Simulation summary

HSE06 ΔSCF on r2SCAN+rVV10 geometries gives an O atom (bonded to Mo) of intact adsorbed MoO2Cl2 on hydroxylated monoclinic HfO2(-111), with 2.3 terminal OH, 2.3 bridging OH and 2.3 H2O per nm² (coverage 0.76 per nm²) (remark: its lab check passed, but had no case like this; a bond of the surface opens) an E_B(O 1s) (adsorbate-free surface E_vac = 0, calibrated to one experimental line) of 536.09 eV and an O 1s core-level shift with respect to the substrate line of 1.37 eV.